## PbGa2O4 [Ama2]
r2SCAN+rVV10 results
theoretical least direct gap: 3.65 eV

## SmBi3O4Cl4 [Pmm2]
HSE06 results
remark: 4f levels left out
theoretical least direct gap: 3.79 eV